DFT results

DFT-r2SCAN predicts that a (0001) slab of ScMo₂B₄P (space group No. 187) has a surface energy of 1.9 J/m2.

r2SCAN+rVV10 gives a (31̄0) slab of Y₄CoGa₃W₄O₂₄ (space group No. 1) (spin-paired calculation) (remark: may be polar) a surface energy of 1.5 J/m2.

DFT-r2SCAN gives a (401̄) slab of Pt₂Hf₃O₁₀ (space group No. 12) a surface energy of 1.3 J/m2.

DFT-r2SCAN predicts that a (102) slab of CdZnGe₂As₄ (space group No. 82) has a surface energy of 0.7 J/m2.

DFT-r2SCAN predicts that a (110) slab of Ni₁₁BeGe₄ (space group No. 141) (spin-paired calculation) has a surface energy of 2.0 J/m2.

DFT-r2SCAN predicts that a (221) slab of Lu₂UO₆ (space group No. 15) has a surface energy of 1.1 J/m2.

r2SCAN+rVV10 gives a (0001) slab of rhombohedral neodymium oxyfluoride a surface energy of 0.7 J/m2.

DFT-r2SCAN predicts that the (211) surface of K4In4Ge19 (space group P-43n) (remark: may be polar) has a surface energy of 0.6 J/m2.

r2SCAN+rVV10 predicts that a (0001) slab of SrAgAs (space group No. 194) has a surface energy of 1.1 J/m2.

DFT-r2SCAN gives a (0001) slab of L11 PtAg a surface energy of 1.3 J/m2.

r2SCAN+U predicts that a (111) slab of columbite-type nickel metavanadate has a surface energy of 0.8 J/m2.

DFT-r2SCAN predicts that a (110) slab of Au₂SbAsTe₂ (space group No. 14) has a surface energy of 0.2 J/m2.

DFT-r2SCAN gives a (331) slab of FeBe₂Si (space group No. 216) (remark: perhaps lowered by a distortion) a surface energy of 1.2 J/m2.

DFT-r2SCAN gives a (101̄1) slab of indium tellurate (space group No. 150) (remark: may be polar) a surface energy of 1.3 J/m2.

r2SCAN+rVV10 gives a (111) slab of Ga₃OCl₅ (space group No. 2) a surface energy of 0.2 J/m2.

r2SCAN+rVV10 predicts that a (201) slab of CsRbTlAsTe₃ (space group No. 198) has a surface energy of 0.3 J/m2.

r2SCAN+rVV10 predicts that a (121) slab of YAlSeS₂ (space group No. 62) has a surface energy of 0.7 J/m2.

r2SCAN+rVV10 gives a (0001) slab of KPrS₂ (space group No. 166) a surface energy of 0.6 J/m2.

DFT-r2SCAN gives a (100) slab of Ti₄N₅ (space group No. 87) a surface energy of 1.5 J/m2.

DFT-r2SCAN predicts that a (010) slab of BaWON₂ (space group No. 33) has a surface energy of 1.0 J/m2.

DFT-r2SCAN predicts that the (010) surface of Cu2CdSiTeS3 (space group Cm) has a surface energy of 0.5 J/m2.

r2SCAN+rVV10 predicts that a (310) slab of ordered Mg₀.₇₅Hg₀.₂₅Se (space group No. 215) (remark: perhaps lowered by a distortion) has a surface energy of 0.6 J/m2.

r2SCAN+rVV10 gives the (0001) surface of MgSb2I2 (space group R3m) a surface energy of 0.1 J/m2.

DFT-r2SCAN predicts that a (112̄3) slab of KBaIn₂Nb₄O₁₂ (space group No. 166) has a surface energy of 0.8 J/m2.

DFT-r2SCAN predicts that the (331) surface of Ru2FeSi (space group Fm-3m) has a surface energy of 2.8 J/m2.

DFT-r2SCAN gives a (201̄) slab of SrLa₄Pb₂GeBi (space group No. 12) a surface energy of 0.9 J/m2.

DFT-PBEsol gives a (101̄1) slab of Sc₂Cu₃Zn₈Al₆ (space group No. 166) a surface energy of 1.2 J/m2.

r2SCAN+rVV10 predicts that a (314̄0) slab of Ba₃ZnTe₂S₃ (space group No. 176) has a surface energy of 0.5 J/m2.

DFT-r2SCAN predicts that a (112) slab of ordered PtSe₀.₂₅S₀.₇₅ (space group No. 121) has a surface energy of 0.9 J/m2.

DFT-r2SCAN gives the (110) surface of CuGe2 (space group Fm-3m) a surface energy of 0.7 J/m2.

DFT-r2SCAN gives a (111) slab of Hf₂As₃ (space group No. 129) a surface energy of 0.8 J/m2.

r2SCAN+rVV10 predicts that a (401) slab of vanadium dioxide chloride (space group No. 62) has a surface energy of 0.2 J/m2.